Computed values

| Compound | Case | Functional | Remark | O 1s binding energy shift without final-state effects, relative to the O average in the defect-free film [eV] | Initial-state oxygen 1s core-electron binding energy minus that of the same atom without the defect [eV] |
|---|---|---|---|---|---|
| low-density amorphous InGaZnO4 (4.75 g/cm³) | O atom (bonded to 3 In and 1 Ga; 3.98 Å from the defect) at an O vacancy (charge +2; the missing O was bonded to 3 In and 1 Ga; nearest metals In at 2.0 Å, In at 2.2 Å, Ga at 2.4 Å, In at 2.8 Å and Zn at 3.6 Å) | r2SCAN | not checked against measurements; a learned potential made the glass; includes a lasting rearrangement of the glass; without the cell's charged background, about 0.2 eV higher per unit of positive charge; with the core hole its sign may differ | 0.31 | 0.61 |